Calculated properties

Compound; Symmetry; Case; Method; Remark; Result
interstitial O near the interface of Al2O3 on cation-terminated In0.5Ga0.5As(001); -; 0.7 Å into the In0.5Ga0.5As from interface 2, the lower cation-terminated (001) face of In0.5Ga0.5As against Al2O3, bonded to 1 Al + 1 Ga + 1 In at charge 0, bonded to 1 Al + 1 Ga at charge -2; TASK; "one site in one model; one charge is only metastable; the defect moves or rebonds away from this site; not converged with the cell's size; the same calculation in HSE06 missed its lab check"; -1/-2 trap level above the In0.5Ga0.5As valence band edge -0.06 eV
clean m-HfO2(-111); -; "C atom (bonded to 3 H and N; one of 6 alike) of intact adsorbed SiH(NMe2)3, θ = 0.76 nm⁻²"; PBEsol ΔSCF on r²SCAN+rVV10 geometries; its lab check passed, but had no case like this; C 1s core ionization energy (relative to the vacuum level of the surface with no adsorbate, calibrated using one experimental peak) 290.74 eV
rs-AlN with 8.33 cation% In and 8.33 cation% Y; -; zero stress, one Al40In4Y4N48 special quasirandom structure (SQS); HSE06 on r²SCAN+rVV10 geometries; this method missed its lab check; calculated electronic band gap (counting any defect levels) 4.18 eV
In-Ga-Zn oxide (amorphous, 2:1:3 metal atomic ratio); -; "Zn atom (bonded to 4 O and 1 H; to 4 O without the defect; 2.22 Å from the defect) at an O vacancy with one H 3.7 Å away (charge +1; as H on metal; the missing O was bonded to 3 In and 2 Zn; the metals nearest to the vacant site are Zn at 2.2 Å, In at 2.2 Å, In at 2.3 Å, In at 2.5 Å and Zn at 2.5 Å)"; HSE06 on r²SCAN geometries; "such values missed their lab check; a learned potential made the glass"; ⁶⁷Zn quadrupole coupling constant (C_Q) 20.8 MHz
orthorhombic titanium disilicide (TiSi2); Cmcm, orthorhombic; vacancy-assisted Pt migration, replacing silicon, paired with a silicon vacancy, with a < c < b; optB86b-vdW on r²SCAN geometries; the same calculation in r2SCAN missed its lab check; Q at fixed vacancy concentration 1.41 eV
bulk CuCl; F-43m; etch reaction CuCl(s) + C2H6(g) → Cu(C2H5)(g) + HCl(g); ωB97M-V//r²SCAN+rVV10; only r2SCAN+rVV10 has a lab check's verdict; ΔE_rxn per atom removed (overall reaction) 3.99 eV
wurtzite AlN; P63mc; Mg on Al's site next to Ti on Al's site, charge +1, spin 1/2, about Cs symmetry; DD-PBE0 on HSE06 geometries; -; "total net spin on aluminum atoms -0.01 electrons; total net spin on magnesium atoms 0.03 electrons; total net spin on nitrogen atoms 0.98 electrons; total net spin on titanium atoms 0.00 electrons"
gaseous Ta(OEt)3; -; name: triethoxotantalum; binary-encounter-Bethe (BEB) theory on G0W0 levels//ωB97X-D3(BJ); not checked against measurements; "electron-impact total ionization cross section (TICS) at 50 eV 28.3 Å²; electron-impact total ionization cross section (TICS) at 70 eV 29.7 Å²; electron-impact total ionization cross section (TICS) at 100 eV 28.9 Å²; electron-impact total ionization cross section (TICS) at 200 eV 23.0 Å²; electron-impact total ionization cross section (TICS) at 500 eV 13.6 Å²; electron-impact total ionization cross section (TICS) at 1000 eV 8.27 Å²"